Simulation summary

Q: What does r2SCAN+U give for NiTiO2F2 (I41md)?
A: The site magnetic moment (max.) is 1.73 μ_B, the saturation magnetization is 0.00 T and the energy of the lowest non-ferromagnetic order relative to the ferromagnetic state is -3.8 meV per magnetic atom.

Q: What does the learned potential PET-MAD, at its own relaxed structure and not DFT's give for ThPaN3 (C2/m)?
A: The MLIP-relaxed volume is 15.01 A^3/atom, the MLFF-predicted E_form after MLFF relaxation is -1.900 eV per atom and the MLIP energy above competing phases (MLIP-relaxed structures) is 140 meV per atom.

Q: What does r2SCAN+rVV10 give for PdSeS (Pca2₁, orthorhombic)?
A: The exfoliation energy per unit area is 26.4 meV Å⁻².

Q: What does r2SCAN+U give for Sr₄Co₂Fe₂O₁₁ (P2/m, monoclinic)?
A: The formation energy from the elements is -2.2 eV per atom.

Task: estimate the an optimally tuned hybrid with spin-orbit coupling result for Rb₂CuTaS₄ (C2, monoclinic).
Answer: theoretical E_g 3.9 eV

Task: estimate the GGA-PBE result for CuBe₂BS₄ (Pmn2₁, orthorhombic).
Answer: formation energy from the elements -0.7 eV per atom

Task: estimate the HSE06+D3 result for YBi2O4Cl (P4/mmm).
Answer: net magnetization 0.0 μB per atom

Task: estimate the GGA-PBE result for LuPd₂Sb (Fm-3m, cubic).
Answer: cell volume per atom 19 A^3/atom

Q: What does HSE06 hybrid DFT give for potassium metaantimonate (KSbO₃) (I2₁3, cubic)?
A: The theoretical smallest direct gap is 4.49 eV.

Task: estimate the r2SCAN meta-GGA result for ThCoAl₂Si (I4mm, tetragonal).
Answer: ρ 7.01 g/cm³, signed distance to the hull of all other phases (positive above) -19 meV per atom, E_coh 5.11 eV per atom and D(E_F) 0.29 per eV per atom

Task: estimate the r2SCAN meta-GGA result for PdAg₂Bi₃ (P6₃/mcm, hexagonal).
Answer: ρ 10.60 g/cm³, E_coh 2.82 eV per atom and D(E_F) 0.37 per eV per atom

Q: What does r2SCAN meta-GGA give for Cs₂Ag₂ZrTe₄ (C222, orthorhombic)?
A: The formation energy from the elements is -1.0 eV per atom.